optB88-vdW//r2SCAN+rVV10 gives the reaction O-H* + HfCl4 → O-HfCl3* + HCl at a full inhibitor layer of phenylphosphonic acid (bound by PhPO3H2 + OH* → PC6H5O3* + H* + H2O; 3.3 per nm²) on amorphous HfO2 with 6.7 OH per nm² (1.19 nm² cell) (remark: not checked against measurements; an unconfirmed saddle; one patch of a glass that a learned potential made) a ΔE‡ relative to the separated reactants of -0.09 eV, a transition-state energy relative to the adsorbed state of 1.08 eV and a TS energy on the inhibited surface relative to that on the uninhibited surface, each at its best site of 1.40 eV.

RPBE//r2SCAN+rVV10 predicts that the reaction F* + Hf(NEtMe)4 → NEtMe* + HfF(NEtMe)3 (Hf(NEtMe)4 = tetrakis(ethylmethylamido)hafnium) on F/TiN(111) (1 ML, adsorbed at the next-layer N sites) (simulation cell cross-section 0.93 nm²) (remark: not checked against measurements) has a reaction energy before product desorption, relative to the separated reactants of 2.00 eV, a reaction energy to the fully separated products, referenced to the separated reactants of 1.15 eV and a desorption energy of the gaseous by-product of -0.84 eV.

transition-state theory on rev-vdW-DF2//r2SCAN+rVV10 gives the reaction C2F3O* + H2 → C2HF3O + H* at a full inhibitor layer of CF3COOH (bound by CF3COOH → C2OF3* + O* + ½ H2; 3.4 per nm²) on clean (110) facet of W (lateral cell area 1.48 nm², under 10 Pa of gas) (remark: r2SCAN+rVV10 missed its lab check on layers' densities and losses; the loss may only thin the layer) a log₁₀ of the net reaction rate per surface site (s⁻¹) at 150 °C, side reactions ignored of -13.3, a log₁₀ of the net reaction rate per surface site (s⁻¹) at 250 °C, side reactions ignored of -7.8, a log₁₀ of the net reaction rate per surface site (s⁻¹) at 350 °C, side reactions ignored of -5.2 and a log₁₀ of the net reaction rate per surface site (s⁻¹) at 450 °C, side reactions ignored of -3.4.

r2SCAN+rVV10 predicts that the reaction O-H* + Mo(MeCp)(CO)2(NO) → O-Mo(CO)2(NO)* + MeCpH (Mo(MeCp)(CO)2(NO) = dicarbonyl(methylcyclopentadienyl)(nitrosyl)molybdenum) at a full inhibitor layer of bis(dimethylamino)dimethylsilane (bound by SiMe2(NMe2)2 + H* → SiC4H12N* + C2H7N; 2.1 per nm²) on a-SiO2 with an OH site density of 4.1 sites/nm² (simulation cell cross-section 1.45 nm²) (remark: not checked against measurements; one patch of a glass that a learned potential made; the slab has a lower form) has a reaction energy before product desorption, relative to the separated reactants of 0.03 eV and a reaction energy to the fully separated products, referenced to the separated reactants of 0.70 eV.

transition-state theory on r2SCAN+rVV10 predicts that the reaction Ru(EtCp)2 → C14H17Ru* + H* (by C-H scission; Ru(EtCp)2 = bis(ethylcyclopentadienyl)ruthenium) at a full inhibitor layer of CF3C2H4SH (bound by CF3C2H4SH → C3H4SF3* + ½ H2; 5.7 per nm²) on clean (0001) facet of Ru (lateral cell area 1.57 nm², under 10 Pa of gas) (remark: not checked against measurements; from a constrained structure, not a true saddle; with estimated vibrations) has an Arrhenius activation energy Ea with the adsorbed state as initial state, T = 250 °C of 6.56 eV, a log10 A (s⁻¹), reaction from the adsorbed state, 250 °C of 12.8, a log10[k(250 °C)/s⁻¹] for the adsorbed precursor state reacting of -50.4 and a lg of the reactive collision probability at the surface at 250 °C of -64.4.

transition-state theory on rev-vdW-DF2//r2SCAN+rVV10 predicts that the reaction [C4H9S]* + Ru(C6H6)(chd) → [C4H9S]Ru(C6H6)* + chd (Ru(C6H6)(chd) = (benzene)(1,3-cyclohexadiene)ruthenium) at a full inhibitor layer of butanethiol (bound by BuSH → C4H9S* + ½ H2; 6.1 per nm²) on clean (111) facet of Cu (lateral cell area 1.48 nm², under 10 Pa of gas) (remark: not checked against measurements; from a constrained structure, not a true saddle; the final products' energy is unknown; with estimated vibrations) has a log₁₀ of the net reaction rate per surface site (s⁻¹) at 150 °C, side reactions ignored of -92.9, a log₁₀ of the net reaction rate per surface site (s⁻¹) at 250 °C, side reactions ignored of -75.3 and a log₁₀ of the net reaction rate per surface site (s⁻¹) at 350 °C, side reactions ignored of -63.2.